DFT results

r2SCAN on a learned potential's paths run on MnCu7 in Fm-3m, No. 225, copper diffusing interstitially, path: the easiest finished: migration barrier Em = 0.09 eV
r2SCAN with HSE06 band edges run on ScInS2 in R-3m, No. 166, antisite indium on the sulfur sublattice (In_S), at the allowed chemical potentials that minimize its formation energy (remark: further charges may be stable) finished: E_form (EF at midgap) = 2.00 eV
DFT-r2SCAN run on Al8SbAs7 in F-43m, (110) surface, ending in Al4SbAs3 over Al4As4, from the bulk band edges finished: electron affinity χ = 4.03 eV
r2SCAN with HSE06 band edges run on sulvanite-type Cu₃NbS₄, Tm substitutional on Cu, in the growth that favours it most finished: E_form (EF at midgap) = 3.28 eV